{"compound": "tetragonal rutile SnO2", "system": "Be-for-Sn substitution, defect charge -2, Be relaxes away from the ideal site", "method": "DFT (r2SCAN)", "distance from Be to O (the nearest O among the neighbors of Be and of its starting site) [Å]": 1.61, "stretching force constant between Be and O (the nearest O among the neighbors of Be and of its starting site) [eV/Å²]": 6.7, "distance from Be to O (the 2nd to 3rd nearest O among the neighbors of Be and of its starting site) [Å]": 1.65, "stretching force constant between Be and O (the 2nd to 3rd nearest O among the neighbors of Be and of its starting site) [eV/Å²]": 4.8, "distance from Be to O (the 4th to 5th nearest O among the neighbors of Be and of its starting site) [Å]": 2.59, "stretching force constant between Be and O (the 4th to 5th nearest O among the neighbors of Be and of its starting site) [eV/Å²]": -1.8}
{"compound": "the reaction SiCl2* → SiCl* + Cl* on Co/Si-terminated CoSi(100) precovered with 10.2 O per nm²", "system": "1.17 nm² cell", "method": "harmonic transition-state theory on rev-vdW-DF2", "remark": "this method missed its lab check on clean surfaces' barriers; the saddle has no imaginary mode on a rigid slab; the surface itself rearranges; counts from the reactant's rearranged layer; may include a further rebuilding of the surface; any barrier to entering the layer is left out", "log10 of the reaction probability per collision from the gas (300 °C, if the layer doesn't block it)": 0.0}
{"compound": "MoI4 + (CH3)2NNH2 → Mo(CH3N(CH3)NH)I3 + HI (protonolysis, gas phase)", "method": "transition-state theory with Eckart tunneling on PBE0-D3(BJ)//ωB97X-D3(BJ)", "remark": "the same calculation in ωB97M-V missed its lab check on rates; overstated, as the saddle lies below the reactants", "log10 of the rate constant in cm³ molecule⁻¹ s⁻¹ (100 °C, high-pressure limit)": -14.9, "log10 of the rate constant in cm³ molecule⁻¹ s⁻¹ (200 °C, high-pressure limit)": -15.0, "log10 of the rate constant in cm³ molecule⁻¹ s⁻¹ (300 °C, high-pressure limit)": -15.1, "log10 of the rate constant in cm³ molecule⁻¹ s⁻¹ (400 °C, high-pressure limit)": -15.1}
{"compound": "a single Mn adatom at an A step (with a square microfacet) of Hf(0001)", "method": "DFT-PBEsol", "remark": "the same calculation in r2SCAN+rVV10 missed its lab check on barriers; functionals disagree on its spin", "hopping barrier on the upper terrace [eV]": 0.077, "barrier for descending the step by a hop, from its upper edge [eV]": 0.387, "Ehrlich-Schwoebel barrier by a hop (descent saddle less terrace saddle) [eV]": 0.314, "barrier for descending the step by exchange, from its upper edge [eV]": 0.387, "Ehrlich-Schwoebel barrier by exchange (descent saddle less terrace saddle) [eV]": 0.314}
{"compound": "rutile TiO2", "space_group": "No. 136", "system": "Ta-for-Ti substitution, charge 0, spin 1/2, about C2v symmetry, nucleus: Ta with 6 O at 1.96 to 1.99 Å, part of the defect, 8.86 Å from the atom with the most spin", "method": "r²SCAN on HSE06 geometries", "remark": "transition-metal guests' couplings missed their lab check; the defect's images may have set the spin's place; the isotropic part lacks core polarization; in a test radical the isotropic part was over 25% off the all-electron value", "axial ¹⁸¹Ta hyperfine coupling b (A∥ = a + 2b) [MHz]": 0.13}
{"compound": "bare (111)-oriented Ir", "system": "band of the Ge-H stretch of GeH3 bonded to Ir (2 modes per cell) at the reacting site after the step GeH4 → GeH3* + H*, 1.0 nm² supercell", "method": "rev-vdW-DF2", "remark": "not checked against measurements; the product may have lower forms", "infrared intensity (per cell, field normal to the surface) [km/mol]": 23}
{"compound": "Rh", "space_group": "No. 225", "system": "decohesion at a (111) layer of chromium atoms substituting for rhodium, 4.0 Cr atoms/nm² (1 per 4 primitive surface cells), charge-neutral supercell, cleaved between atomic layers 2.19 Å apart, Cr on the relaxed cleavage surface", "method": "DFT (r2SCAN)", "remark": "r2SCAN probably overstates the clean faces' magnetism", "work function (of the face with Cr) [eV]": 4.9}
{"compound": "monoclinic Ga2O3", "system": "S-for-O substitution, O site with Ga coordination number 3 and average bond distance 1.91 Å, supercell moment 1 μB for charge +1, 0 μB for charge 0", "method": "HISS", "remark": "one charge is never the lowest (negative U); such values missed their lab check", "relaxation energy (charge +1, from the geometry of charge 0) [eV]": 1.06, "Huang Rhys factor (charge +1, from the geometry of charge 0)": 31, "effective phonon energy (charge +1, along the +1/0 configuration coordinate) [meV]": 28, "relaxation energy (charge 0, from the geometry of charge +1) [eV]": 1.15, "Huang Rhys factor (charge 0, from the geometry of charge +1)": 32, "effective phonon energy (charge 0, along the +1/0 configuration coordinate) [meV]": 30}
{"compound": "(10-10) surface of ruthenium carrying 6.5 Cl per nm² on the terrace", "system": "etch step *RuO2Cl + *Cl → RuO2Cl2(g) (the Ru is an adatom, and takes Cl from the terrace), surface unit cell of 0.92 nm²", "method": "transition-state theory on RPBE//r²SCAN+rVV10", "remark": "not checked against measurements; a higher saddle may lie on the way; its electronic state is in doubt; r2SCAN+rVV10's magnetism here may be an artefact; the products lie above the transition state; the saddle may be that of another motion", "log10 of the rate constant of crossing the barrier in s⁻¹ (25 °C)": -3.5, "log10 of the rate constant of crossing the barrier in s⁻¹ (250 °C)": 3.4, "log10 of the rate constant of crossing the barrier in s⁻¹ (600 °C)": 7.1}
{"compound": "amorphous In-Zn mixed oxide with a molar In-to-Zn ratio of 5:1", "system": "O atom (bonded to 3 In and 1 Zn; 2.92 Å from the defect) at an O vacancy with one H 2.8 Å away (charge -1; as H on metal; the missing O was bonded to 2 In and 1 Zn; the metals nearest to the vacant site are In at 1.8 Å, Zn at 1.9 Å, In at 2.5 Å, Zn at 2.7 Å and In at 3.6 Å)", "method": "HSE06 on r²SCAN geometries", "remark": "such values missed their lab check; a learned potential made the glass; it may ionize in a larger cell; metals trap two of the electrons, and in HSE06 such forms are almost never as stable as charge +1", "quadrupole coupling C_Q of ¹⁷O [MHz]": -2.70}
{"compound": "amorphous In-Ga-Zn oxide (In:Ga:Zn = 1:1:2)", "system": "Zn atom (with a share of the trapped electrons; neighbours O at 1.91, 1.95 and 2.02 Å; nearest metal In at 2.60 Å; 2.06 Å from the defect) at an O vacancy with one H 3.1 Å away (charge -1; as H on metal; the missing O was bonded to 2 Ga and 1 Zn; the metals nearest to the vacant site are In at 1.8 Å, Zn at 2.1 Å, Ga at 2.7 Å, In at 3.0 Å and Ga at 3.1 Å)", "method": "DFT (r2SCAN)", "remark": "not checked against measurements; a learned potential made the glass; it may ionize in a larger cell; metals trap two of the electrons, and in HSE06 such forms are almost never as stable as charge +1; without the cell's charged background, about 0.2 eV higher per unit of positive charge; with the core hole its sign may differ", "initial-state Zn 1s binding-energy shift (relative to its element's mean in the defect-free film) [eV]": 0.23, "initial-state Zn 1s binding-energy shift (relative to the same atom without the defect) [eV]": 0.43}
{"compound": "MoO2(acac)2 adsorbed on Mo(110) precovered with 1.7 acac per nm²", "system": "1.75 nm² cell, acac: acetylacetonate", "method": "optB88-vdW//rev-vdW-DF2", "remark": "the same calculation in rev-vdW-DF2 missed its lab check on clean surfaces; an adsorbed state may be short-lived; the search may have missed a lower arrangement of the layer", "change in adsorption energy from the clean surface (positive if weaker) [eV]": 0.39}
{"compound": "bare Ta(110)", "system": "surface Ta atom (bonded to 10 Ta, and to Si and Cl of the adsorbate; 0.1 Å above the adsorbate-free surface's top heavy atom; Ta-Ta 2.79 to 3.56 Å, Ta-adsorbate Si 2.50 Å, Ta-adsorbate Cl 2.54 Å) beside reacted SiHCl3 (split into ClSi (on Ta), H (on Ta) and 2 × Cl (on Ta)), coverage 0.81 per nm²", "method": "RPBE ΔSCF on r²SCAN+rVV10 geometries", "remark": "its lab check passed, but had no case like this; other products may be lower", "core-level Ta 4f7/2 binding energy (from the Fermi level, calibrated to one measured line) [eV]": 21.89, "core-level Ta 4f7/2 binding-energy shift (relative to the substrate's own line) [eV]": 0.32}
{"compound": "the gas-phase oxidative addition Rh(hfac)(CO) + SiH2Cl2 → RhH(SiHCl2)(hfac)(CO)", "system": "hfac: hexafluoroacetylacetonate", "method": "collision theory for hard spheres 5 Å across", "remark": "not checked against measurements; no saddle was found, and the real rate may be far lower; may be far slower at low pressure; a second search found a slower path, over a saddle", "log10 of an upper bound on the rate constant in cm³ molecule⁻¹ s⁻¹ (100 °C, high-pressure limit)": -9.6, "log10 of an upper bound on the rate constant in cm³ molecule⁻¹ s⁻¹ (200 °C, high-pressure limit)": -9.5, "log10 of an upper bound on the rate constant in cm³ molecule⁻¹ s⁻¹ (300 °C, high-pressure limit)": -9.5, "log10 of an upper bound on the rate constant in cm³ molecule⁻¹ s⁻¹ (400 °C, high-pressure limit)": -9.5}
{"compound": "interstitial O in amorphous Ga-Zn oxide (Ga:Zn = 1:2)", "system": "mean over sites", "method": "DD-PBE0", "remark": "a learned potential made the glass; not checked against measurements, and a related check on crystals missed", "transition level below conduction band (0/-2) [eV]": 1.85, "transition level above valence band (0/-2) [eV]": 2.13}
{"compound": "surface reaction SiH4(a) → SiH3(a) + H(a) on the Si termination of NiSi2(111) in the presence of 15.6 preadsorbed Si atoms per nm²", "system": "1.15 nm² surface supercell", "method": "rev-vdW-DF2", "remark": "this method missed its lab check on clean surfaces' barriers", "activation barrier from the adsorbed reactant [eV]": 0.83, "energy of the transition state relative to the gas-phase reactant [eV]": 0.65, "energy of the transition state less that on the clean surface, both relative to the gas [eV]": 0.04}